DFT-r2SCAN predicts that Ta4ReNiC4 (P4/nmm) has a density ρ of 14.72 g/cc, an E_coh of 7.96 eV atom⁻¹ and a total DOS at the Fermi energy of 0.33 per eV per atom.
r²SCAN+rVV10 gives Pd2BrCl3 (P-1) a density ρ of 4.61 g/cc, a decomposition energy ΔEd (compound minus competing phases) of 41 meV per atom and an E_coh of 2.98 eV atom⁻¹.
DFT-r2SCAN predicts that MnAlC2 (P63/mmc) has a density ρ of 5.11 g/cc, a decomposition energy ΔEd (compound minus competing phases) of 460 meV per atom, an E_coh of 5.21 eV atom⁻¹ and a total DOS at the Fermi energy of 0.16 per eV per atom.
DFT-r2SCAN predicts that Li2MnOSe (Pmma) has a density ρ of 4.15 g/cc, a decomposition energy ΔEd (compound minus competing phases) of -4 meV per atom and an E_coh of 3.97 eV atom⁻¹.
DFT-r2SCAN gives GdCmO3 (P-3m1) a density ρ of 10.28 g/cc, a decomposition energy ΔEd (compound minus competing phases) of 22 meV per atom and an E_coh of 6.85 eV atom⁻¹.
r²SCAN+D4 gives symclosene (C3O3N3Cl3) (P-62m) a density ρ of 1.73 g/cc.
r²SCAN+U gives Na2Ni3RuO8 (C2/m) a density ρ of 4.59 g/cc and a decomposition energy ΔEd (compound minus competing phases) of 55 meV per atom.
r²SCAN+U gives Cu4Fe5O9 (Pm) a density ρ of 5.51 g/cc and a decomposition energy ΔEd (compound minus competing phases) of 47 meV per atom.